Computed values

Crystal; Case; Functional; Remark; Co 2p3/2 relative binding energy (substrate line set to zero) [eV]
bare Co(0001); "surface Co atom (bonded to H and 9 Co, and to O of the adsorbate; 0.1 Å above the adsorbate-free surface's top heavy atom) beside the adsorbed product of the step OMe* → H2C=O* + H* (earlier: OMe is adsorbed alone), coverage 1.19 per nm²"; PBEsol ΔSCF on r²SCAN+rVV10 geometries; "the product may have lower forms; about the mean of a spin-split line"; -0.17